First-principles data

At the DFT-r2SCAN level, As4 Cd1 Mg1 Si2 (I-4) shows a shear modulus of 33.5 GPa, an E of 86.2 GPa, a transverse contraction ratio of 0.29, a mass density of 4.32 g/cm^3, a K of 66.8 GPa and a Ranganathan–Ostoja-Starzewski anisotropy index of 0.81.
At the DFT-r2SCAN level, La9YMg2 (P4/mmm) shows a shear modulus of 17.5 GPa, an E of 43.2 GPa, a transverse contraction ratio of 0.23, a mass density of 5.48 g/cm^3, a K of 26.9 GPa and a Ranganathan–Ostoja-Starzewski anisotropy index of 0.53.